r²SCAN on r²SCAN+rVV10 geometries predicts that intact adsorbed MeOH on α-cristobalite SiO2(101) with 2.4 OSiMe3 and 2.4 OH per nm² (coverage 0.61 per nm²) (remark: one of several forms of this termination) has an E<sub>vac</sub>(with adsorbate) − E<sub>vac</sub>(without adsorbate) of -0.05 eV.